Calculated properties

Np2Se4S (space group No. 137) / r²SCAN / volume: 23 Å^3/atom
Fe3As (space group No. 221) / r²SCAN / volume: 13 Å^3/atom
RbBa2InS4 (space group No. 40) / r²SCAN / volume: 29 Å^3/atom
CeMgCo4 (space group No. 216) / GGA-PBE / volume: 14 Å^3/atom
BaRuOsO6 (space group No. 149) / r²SCAN / volume: 15 Å^3/atom
YMgB6 (space group No. 65) / r²SCAN / volume: 10 Å^3/atom
ZnCrO4 (space group No. 82) / r2SCAN+U / volume: 19 Å^3/atom
Sr2NiRuO6 (space group Fm-3m) / r²SCAN / volume: 12 Å^3/atom
Sr2Lu6O11 (space group No. 6) / r²SCAN / volume: 14 Å^3/atom
Mg2SbH (space group R-3m) / r²SCAN / volume: 26 Å^3/atom
LaZn3 (space group No. 63) / GGA-PBE / volume: 21 Å^3/atom
KGd2CuS4 (space group Cmcm) / r2SCAN+rVV10 / volume: 23 Å^3/atom
TlSmS2 (space group No. 166) / GGA-PBE / volume: 28 Å^3/atom
CsTcBr3 (space group Pm-3m) / r2SCAN+rVV10 / volume: 33 Å^3/atom
Cs2TlBi (space group No. 225) / r²SCAN / volume: 47 Å^3/atom
NaHSe (space group No. 40) / r²SCAN / volume: 22 Å^3/atom